When an O atom (bonded to 2 In, 1 Ga and 1 Zn; 2.84 Å from the defect) at an O vacancy (charge 0; the missing O was bonded to 2 Ga and 1 Zn; nearest metals Zn at 1.5 Å, Ga at 1.5 Å, Ga at 2.6 Å, In at 3.3 Å and In at 3.8 Å) in a-InGaZnO4 (low density, 5.24 g/cc) is calculated with r2SCAN meta-GGA (remark: such values missed their lab check; a learned potential made the glass; includes a lasting rearrangement of the glass), the ¹⁷O C_Q is -1.90 MHz and the EFG asymmetry parameter η is 0.64.
When BN(C(CH3)(NCH3))(CH3)* on Ru(10-15) is calculated with r2SCAN+rVV10//rev-vdW-DF2 (remark: the same calculation in rev-vdW-DF2 missed its lab check), the formation energy with BH3(g), NH3(g), CH4(g) and H2(g) as reference species is 0.30 eV.
We ran r2SCAN+rVV10 on an isolated slab with 8 metal-atom layers built from bulk ferroelectric Pca21 HfO2 in the (101) orientation (polar axis: c, biaxial strain: +1.5%, adsorbates per 37 Å² cell: 1 OH⁻ (positive face) + 1 H⁺ (negative face)) (remark: the same calculation in HSE06 missed its lab check; sensitive to the arrangement of H; the k-mesh can miss a band edge) and found that its ionisation energy from the bulk band edge (polarisation's positive face) is 7.60 eV and its bulk-referenced IP on the negative side of the polarization is 5.96 eV.
When an interstitial copper atom adjacent to oxygen-site nitrogen in α-quartz silicon(IV) oxide (charge -1, spin 1/2, about C1 symmetry, nucleus: O with 2 Si at 1.59 to 1.65 Å, 3.7 Å from the atom with the most spin) is calculated with DD-PBE0 on HSE06 geometries (remark: this charge is never the stable one), the isotropic hyperfine parameter a for ¹⁷O is -8.80 MHz, the ¹⁷O axial hyperfine parameter b with A∥ = a + 2b is -1.37 MHz, the electric quadrupole interaction constant eQV_zz/h of O-17 is -5.59 MHz and the site spin magnetisation (Voronoi-cell integration) is 0.008 electrons.
We ran r2SCAN meta-GGA on cubic Mo (molybdenum) (Im-3m, cubic) (pure shear stress on the (123) plane in the [11-1] direction) and found that its E_strain at shear strain γ = 1.4% is 1.3 meV per atom, its E_strain at shear strain γ = 3.5% is 8.1 meV per atom, its E_strain at shear strain γ = 7% is 32.1 meV per atom, its E_strain at shear strain γ = 10.5% is 69.6 meV per atom, its E_strain at shear strain γ = 14% is 117.3 meV per atom and its E_strain at shear strain γ = 17.5% is 171.4 meV per atom.
When an interstitial oxygen atom adjacent to the vacancy in diamond cubic elemental silicon (ground-state structure at each charge state q) is calculated with HSE06 hybrid DFT, the relaxation volume ΔV_rel of the -1 charge state, Fermi energy at the valence band edge is -11.7 Å³, the charge-state -1 relaxation volume, Fermi level pinned to the conduction band edge is -8.8 Å³, the minimum dE_f/dε over defect orientations for biaxial tensile strain in the (001) plane, q = -1, EF at the VBM is 17 meV/%, the upper bound over defect orientations of the formation energy change per unit tensile biaxial strain in the (001) plane, charge -1, Fermi level at VBM is 235 meV/%, the strain derivative of the defect formation energy for uniaxial stress along [110] (tensile strain positive), charge state -1, EF at the VBM, minimum over defect orientations is 8 meV/% and the maximum strain derivative of the defect formation energy over orientations, uniaxial tension along [110], charge state -1, Fermi level at the VBM is 168 meV/%.
When an F atom (bonded to Al of the surface) of intact adsorbed ClF3 on non-crystalline Al2O3 carrying 7.2 fluorine atoms per nm² of surface (at a coverage of 0.90/nm²) is calculated with HSE06 ΔSCF on r2SCAN+rVV10 geometries (remark: its lab check passed, but had no case like this; one small patch, and a learned potential made the glass; the surface is metastable, as it has a lower form; partly dissociated, with a bond stretched by over 18%; a bond of the surface opens), the F 1s binding energy (referenced to the vacuum level of the adsorbate-free surface, calibrated to one measured line) is 691.88 eV.
When cubic W (wolfram) (Im-3m, cubic) (sheared along [-1-11] on (112) with all other stress components relaxed to a constant 2 GPa hydrostatic tension, stress and strain in excess of their hydrostatic values) is calculated with r2SCAN meta-GGA (remark: not checked against measurements), the theoretical strength in shear τth (first local maximum of the Cauchy stress) is 18.6 GPa and the engineering shear strain at peak shear stress is 17.5 %.
We ran r2SCAN on HSE06 geometries on a missing tin atom adjacent to a missing oxygen atom in rutile tin(IV) oxide (charge -1, spin 1/2, about C1 symmetry, nucleus: Sn with 6 O at 1.93 to 2.13 Å, 2.09 Å from the atom with the most spin) and found that its site spin magnetisation (Voronoi-cell integration) is -0.006 electrons.
We ran transition-state theory on r2SCAN-D4//PBE0-D3(BJ) on the gas-phase reaction SiH3(NiPr2) → SiH4 + iPrN=CMe2 (remark: not checked against measurements) and found that its log10(k∞/s⁻¹) at 200 °C is -17.3, its log10(k∞/s⁻¹) at 300 °C is -11.9 and its log10(k∞/s⁻¹) at 400 °C is -8.2.
We ran HSE06 hybrid DFT on an interstitial rhodium atom in 4H-carborundum (ground-state structure at each charge state q) (remark: the spin is unsure; not checked against measurements) and found that its relaxation volume ΔV_rel of the +1 charge state, Fermi energy at the valence band edge is 14.5 Å³, its charge-state +1 relaxation volume, Fermi level pinned to the conduction band edge is 14.9 Å³, its dΔE_f/dε for (001) in-plane biaxial strain (positive in tension), q = +1, εF = 0 at the VBM is -458 meV/% and its strain sensitivity of the charged-state formation energy at the VBM, q = +1, uniaxial tensile stress along [100], signed per unit tensile strain is -181 meV/%.
We ran r2SCAN ΔSCF on gallium-site antimony in wurtzite gallium mononitride (charge +2, atom: Ga with 4 N at 1.92 to 2.01 Å, 3.3 Å from the defect) (remark: such values missed their lab check, which had only other elements) and found that its change in gallium 2p binding energy from its perfect-crystal value is 0.91 eV, its initial-state term of ΔEB(Ga 2p) (defective minus perfect crystal) is 0.92 eV and its final-state term of the Ga 2p CLS (referenced to the defect-free bulk) is -0.01 eV.